{"compound": "Ir2NiAgAl4", "space_group": "Cmmm", "method": "DFT (PBEsol)", "lowest zone-center optical phonon frequency (negative if imaginary) [cm⁻¹]": 91.08, "electron-phonon interaction constant lambda": 0.323, "mean free path of electrons at 300 K [nm]": 10.66}
{"compound": "La₂AsSe", "space_group": "P4/mmm", "method": "DFT (PBEsol)", "lowest zone-center optical phonon frequency (negative if imaginary) [cm⁻¹]": 75.77}
{"compound": "Ta₃Ru", "space_group": "Immm", "method": "DFT (PBEsol)", "lowest zone-center optical phonon frequency (negative if imaginary) [cm⁻¹]": 130.1}
{"compound": "CuC2NH2Br", "space_group": "P-1", "system": "-1.2% biaxial strain in the (010) plane", "method": "rVV10", "lowest zone-center optical phonon frequency (negative if imaginary) [cm⁻¹]": 36.75}
{"compound": "MgS", "space_group": "P42/mnm", "method": "DFT (PBEsol)", "lowest zone-center optical phonon frequency (negative if imaginary) [cm⁻¹]": 40.24}
{"compound": "RaAu₂Br₆", "space_group": "Immm", "system": "on the lattice of RaAu2Cl6", "method": "r2SCAN meta-GGA", "lowest zone-center optical phonon frequency (negative if imaginary) [cm⁻¹]": -35.07}
{"compound": "Cu3Si", "space_group": "Pm-3m", "method": "r2SCAN meta-GGA", "lowest zone-center optical phonon frequency (negative if imaginary) [cm⁻¹]": 144.4}
{"compound": "Sn₃Si₅", "space_group": "R3m", "system": "at 8 GPa", "method": "r2SCAN meta-GGA", "lowest zone-center optical phonon frequency (negative if imaginary) [cm⁻¹]": 43.33}
{"compound": "SrMgAsH", "space_group": "P3m1", "method": "DFT-LDA", "remark": "doubtful: it relaxed to a cell whose proportions differ from the given one's by over 8%", "lowest zone-center optical phonon frequency (negative if imaginary) [cm⁻¹]": 35.48}
{"compound": "MgZn3S2Te2", "space_group": "C2", "system": "+1.6% uniaxial strain along [100]", "method": "DFT (PBEsol)", "lowest zone-center optical phonon frequency (negative if imaginary) [cm⁻¹]": 64.04}
{"compound": "MgTiRhIn", "space_group": "F-43m", "system": "on the lattice of MgTiRhAl", "method": "PET-OMat-S+D3(BJ) (machine-learned potential)", "lowest zone-center optical phonon frequency (negative if imaginary) [cm⁻¹]": 204.2}
{"compound": "V₇Re", "space_group": "I4/mmm", "method": "PET-OMat-S (machine-learned potential)", "lowest zone-center optical phonon frequency (negative if imaginary) [cm⁻¹]": 133.5}